Computed values

wurtzite AlN in #186, hafnium-gallium pair (Hf_Al–Ga_Al), q = +1 by DFT-r2SCAN -> Bader charge on a single N atom at 4.3 Å from the defect centre -2.40 e, 4-atom average of the Al net atomic charge (Bader) at 4.5 Å from the defect center 2.42 e
RhAl in #221, P trapped at a vacancy of Al by DFT-r2SCAN (remark: not checked against measurements; the small cell strains the interstitial, raising its energy) -> log₁₀ c_v for 50% P trapping at 100 °C (c_v in vacancies per host atom) -69.3, log₁₀ c_v for 50% P trapping at 400 °C (c_v in vacancies per host atom) -38.4, log₁₀ c_v for 50% P trapping at 800 °C (c_v in vacancies per host atom) -24.1
monoclinic ZrO2 in #14, substitutional titanium on the zirconium site (Ti_Zr), charge -1, spin 1/2, about C1 symmetry, nucleus: Ti with 7 O at 2.03 to 2.34 Å, part of the defect and with the most spin by r2SCAN on HSE06 geometries (remark: not checked against measurements) -> ⁴⁷Ti QCC 59.2 MHz
a-In-Zn-O (cation ratio In:Zn = 1:2), Zn atom (bonded to 4 O at 1.90 to 2.02 Å), defect-free, melt-quenched sample 6 by r2SCAN with semicore states (remark: such values missed their lab check; a learned potential made the glass) -> ⁶⁷Zn NQCC (C_Q) 22.4 MHz